{"compound": "Ta₂TeO₈", "space_group": "P2₁/c", "system": "temperature: 300", "method": "Boltzmann equation in PET-MAD, on a structure that the potential relaxed and DFT didn't", "average lattice thermal conductivity at room temperature from the Boltzmann transport equation with a machine-learned potential [W/(m K)]": 12.47, "largest eigenvalue of the κl tensor at room temperature (MLIP + BTE) [W/(m K)]": 16.98, "lattice contribution to the thermal conductivity at room temperature, minimized over direction (Boltzmann equation, ML interatomic potential) [W/(m K)]": 6.53, "highest-to-lowest directional ratio of lattice thermal conductivity κl at room temperature obtained by solving the BTE with a machine learning potential (MLP)": 2.60, "average lattice thermal conductivity without isotope scattering at room temperature from the Boltzmann transport equation with a machine-learned interatomic potential [W/(m K)]": 12.60, "MLIP-BTE average phonon linewidth normalized by frequency at room temperature [%]": 1.43}
{"compound": "copper beryllium telluride (Cu₂Be₁₃Te₁₄)", "space_group": "Pm", "system": "(011) surface", "method": "r2SCAN+rVV10", "surface energy [J/m²]": 0.60}
{"compound": "Ca4MgS5", "space_group": "Immm", "method": "HSE06", "calculated minimum direct band gap [eV]": 3.78}
{"compound": "LiBa₃CeMgCd₄As₇", "space_group": "R3m", "method": "r2SCAN", "E_f [eV atom⁻¹]": -0.97}